Simulation summary

Task: estimate the EAM (force field) result for tetragonal ZrPt$_{5}$Co$_{2}$ intermetallic in I4/mmm, #139 (remark: without LO-TO splitting).
Answer: ω$_{max}$(Γ) 227 cm^-1

Task: estimate the PBEsol result for tetragonal BaLuTe$_{2}$Br in P4/mmm, #123.
Answer: CBM effective mass 0.21 m_e

Task: estimate the PBEsol0 result for tetragonal Sc$_{5}$GaN$_{6}$ (scandium gallium nitride) in P4/mmm, #123 (on the lattice of Sc5InN6).
Answer: theoretical minimum direct band gap 1.816 eV

Q: What does r2SCAN+D3(BJ) give for trigonal HfSn$_{2}$S$_{6}$ (hafnium tin sulfide) in P$\bar{3}$1m, #162?
A: The B$_{0}$ is 35 GPa.